Calculations on H2 adsorbed on Si(100)-(2×1), with one H on each dimer atom, carrying the product of Si-H* + Ru(C6H6)(chd) → Si-Ru(C6H6)(chd·H)* (supercell area of 1.18 nm²) with transition-state theory on r2SCAN+rVV10 (remark: not checked against measurements) yield a log10 A (s⁻¹), molecular desorption, 250 °C of 12.3, a common logarithm of k_des in s⁻¹ for the molecularly adsorbed species leaving intact at 150 °C of 12.5, a common logarithm of k_des in s⁻¹ for the molecularly adsorbed species leaving intact at 250 °C of 12.5, a common logarithm of k_des in s⁻¹ for the molecularly adsorbed species leaving intact at 350 °C of 12.5 and a common logarithm of k_des in s⁻¹ for the molecularly adsorbed species leaving intact at 450 °C of 12.4. Calculations on the reaction O-H* + HfCp(NMe2)3 → O-Hf(C5H5)(NMe2)2* + HNMe2 (HfCp(NMe2)3 = (cyclopentadienyl)tris(dimethylamido)hafnium) at a full inhibitor layer of trimethoxy(phenyl)silane (bound by SiPh(OMe)3 + H* → SiC8H11O2* + CH4O; 2.5 per nm²), less one molecule per cell, on amorphous HfO2 with 6.7 OH per nm² (1.19 nm² cell) with r2SCAN+rVV10 (remark: not checked against measurements; a surface atom is drawn up, over an unknown barrier; an unconfirmed saddle; one patch of a glass that a learned potential made; the reference layer relaxed to a lower form; the top may be a constrained point on the way into the layer) yield an energy of the transition state with respect to the separated reactants of 0.29 eV, a transition-state energy relative to the adsorbed state of 1.39 eV and a transition-state energy difference between the inhibited and uninhibited surfaces (inhibited − uninhibited, each at its best site) of 2.03 eV. Calculations on the reaction Mo(C6H6)2 → C12H11Mo* + H* (by C-H scission) at a full inhibitor layer of butanethiol (bound by BuSH → C4H9S* + ½ H2; 6.1 per nm²), less one molecule per cell, on clean W(110) (in-plane cell area 1.48 nm², pressure of the gas 10 Pa) with transition-state theory on r2SCAN+rVV10 (remark: not checked against measurements; a structure isn't fully relaxed; assumes that the H is carried off; from a constrained structure, not a true saddle; the inhibitors move aside, over an unknown barrier; the reference layer relaxed to a lower form; the top may be a constrained point on the way into the layer; with estimated vibrations) yield a base-10 logarithm of the per-site net rate in s⁻¹ at 150 °C, assuming no competing reactions of -11.9, a base-10 logarithm of the per-site net rate in s⁻¹ at 250 °C, assuming no competing reactions of -9.7 and a base-10 logarithm of the per-site net rate in s⁻¹ at 350 °C, assuming no competing reactions of -8.2. Calculations on tricarbonyl(trimethylenemethane)ruthenium adsorbed on a full inhibitor layer of pinacolborane (bound by HBpin → HBpin*; 2.2 per nm²) on bare TiN(100) (1.78 nm² cell) with r2SCAN+rVV10 (remark: not checked against measurements) yield a molecular ΔE_ads (negative for binding) of -0.42 eV. With transition-state theory on r2SCAN+rVV10, we obtain for the reaction Ru(tmm)(CO)3 → Ru(tmm)(CO)2* + CO (Ru(tmm)(CO)3 = tricarbonyl(trimethylenemethane)ruthenium) at a full inhibitor layer of pinacolborane (bound by HBpin + H* → BC6H12O2* + H2; 1.7 per nm²) on a-Si3N4 slab terminated by NH2 (4.3 nm⁻²) and NH (4.3 nm⁻²) (in-plane cell area 1.16 nm², pressure of the gas 10 Pa) (remark: not checked against measurements; a spectator ligand has slipped on or left its metal; from a constrained structure, not a true saddle; its edge-sharing tetrahedra may be unusually reactive; one patch of a glass that a learned potential made; the constraint may raise the top; the slab has a lower form; with estimated vibrations) a base-10 logarithm of the per-site net rate in s⁻¹ at 150 °C, assuming no competing reactions of -30.5, a base-10 logarithm of the per-site net rate in s⁻¹ at 250 °C, assuming no competing reactions of -24.7 and a base-10 logarithm of the per-site net rate in s⁻¹ at 350 °C, assuming no competing reactions of -20.7. With transition-state theory on rev-vdW-DF2//r2SCAN+rVV10, we obtain for the reaction C4H11O3Si* + H2 → Si(nBu)(OH)3 + H* at a full inhibitor layer of butyltrihydroxysilane (bound by Si(nBu)(OH)3 → SiC4H11O3* + H*; 2.8 per nm²) on amorphous SiO2 with a methylated surface, used as a model of SiOCH, having 2.8 Si-CH3 and 1.4 OH per square nanometer (in-plane cell area 1.45 nm², pressure of the gas 10 Pa) (remark: r2SCAN+rVV10 missed its lab check on layers' densities and losses; one patch of a glass that a learned potential made; the slab may have a lower form) a base-10 logarithm of the per-site net rate in s⁻¹ at 150 °C, assuming no competing reactions of -27.7, a base-10 logarithm of the per-site net rate in s⁻¹ at 250 °C, assuming no competing reactions of -21.9, a base-10 logarithm of the per-site net rate in s⁻¹ at 350 °C, assuming no competing reactions of -18.0 and a base-10 logarithm of the per-site net rate in s⁻¹ at 450 °C, assuming no competing reactions of -15.1. Calculations on the reaction MoO2Br* + H2 → MoHO2* + HBr on amorphous Al2O3 with 7.2 OH per nm², carrying the product of O-H* + MoO2Br2 → O-MoO2Br* + HBr (in-plane cell area 1.11 nm², pressure of the gas 10 Pa) with transition-state theory on r2SCAN+rVV10 (remark: not checked against measurements; one patch of a glass that a learned potential made; the slab has a lower form) yield a base-10 logarithm of the per-site net rate in s⁻¹ at 150 °C, assuming no competing reactions of -16.1, a base-10 logarithm of the per-site net rate in s⁻¹ at 250 °C, assuming no competing reactions of -12.5, a base-10 logarithm of the per-site net rate in s⁻¹ at 350 °C, assuming no competing reactions of -10.1 and a base-10 logarithm of the per-site net rate in s⁻¹ at 450 °C, assuming no competing reactions of -8.3. Calculations on the reaction Ru(tmm)(CO)3 → Ru(tmm)(CO)2* + CO* (Ru(tmm)(CO)3 = tricarbonyl(trimethylenemethane)ruthenium) at a full inhibitor layer of butyl(dimethylamino)dimethylsilane (bound by SiMe2(nBu)(NMe2) → SiC8H20N* + ½ H2; 1.3 per nm²), less one molecule per cell, on bare Cu(111) (1.48 nm² cell, gas at 10 Pa) with transition-state theory on r2SCAN+rVV10 (remark: not checked against measurements; the product can fall back, so it assumes a further step that takes 1 s; with estimated vibrations) yield a base-10 logarithm of the per-site net rate in s⁻¹ at 150 °C, assuming no competing reactions of 4.1, a base-10 logarithm of the per-site net rate in s⁻¹ at 250 °C, assuming no competing reactions of 1.9 and a base-10 logarithm of the per-site net rate in s⁻¹ at 350 °C, assuming no competing reactions of -0.5. With transition-state theory on optB88-vdW//r2SCAN+rVV10, we obtain for HfCl4 adsorbed on a full inhibitor layer of aniline (bound by aniline → C6H6N* + ½ H2; 3.9 per nm²), less one molecule per cell, on bare cubic TaN(100), distorted (1.54 nm² cell) (remark: not checked against measurements; its electronic state is in doubt; the ideal slab's distortion is peculiar to this cell; with estimated vibrations) a molecular desorption activation energy from the local Arrhenius slope at 250 °C of 2.55 eV, a common logarithm of k_des in s⁻¹ for the molecularly adsorbed species leaving intact at 150 °C of -12.4, a common logarithm of k_des in s⁻¹ for the molecularly adsorbed species leaving intact at 250 °C of -6.5 and a common logarithm of k_des in s⁻¹ for the molecularly adsorbed species leaving intact at 350 °C of -2.6. Calculations on H2 adsorbed on amorphous WO3 with 4.1 OH per nm² (a model of tungsten's native oxide), carrying the product of O-H* + Mo(cht)(CO)3 → O-Mo(CO)3(cht·H)* (supercell area of 1.46 nm²) with transition-state theory on rev-vdW-DF2//r2SCAN+rVV10 (remark: not checked against measurements; one patch of a glass that a learned potential made; the precursor's own reaction is doubtful) yield a molecular desorption activation energy from the local Arrhenius slope at 250 °C of 0.01 eV, a common logarithm of k_des in s⁻¹ for the molecularly adsorbed species leaving intact at 150 °C of 12.3, a common logarithm of k_des in s⁻¹ for the molecularly adsorbed species leaving intact at 250 °C of 12.3, a common logarithm of k_des in s⁻¹ for the molecularly adsorbed species leaving intact at 350 °C of 12.3 and a common logarithm of k_des in s⁻¹ for the molecularly adsorbed species leaving intact at 450 °C of 12.3. With rev-vdW-DF2//r2SCAN+rVV10, we obtain for the reaction CoCp2 → Co(C5H5)* + C5H5* (CoCp2 = bis(cyclopentadienyl)cobalt) at a full inhibitor layer of butanethiol (bound by BuSH → C4H9S* + ½ H2; 5.7 per nm²), less one molecule per cell, on clean Ru(0001) (supercell area of 1.57 nm²) (remark: not checked against measurements; from a constrained structure, not a true saddle; the true top may be higher) an energy of the transition state with respect to the separated reactants of 1.35 eV, a transition-state energy relative to the adsorbed state of 1.81 eV and a transition-state energy difference between the inhibited and uninhibited surfaces (inhibited − uninhibited, each at its best site) of 2.38 eV. With transition-state theory on ωB97M-V//r2SCAN+rVV10, we obtain for HfCl4 adsorbed on a full inhibitor layer of (dimethylamino)trimethylsilane (bound by SiMe3(NMe2) + H* → SiC3H9* + C2H7N; 3.3 per nm²) on Si0.5Ge0.5(100) whose mixed Si-Ge dimers bear OH on Si and H on Ge, on alternating sides of the row (in-plane cell area 1.22 nm², pressure of the gas 10 Pa) (remark: not checked against measurements; one random arrangement of the alloy; with estimated vibrations) a log10 θ_mol,eq (fractional, non-reactive) at 250 °C of -9.5.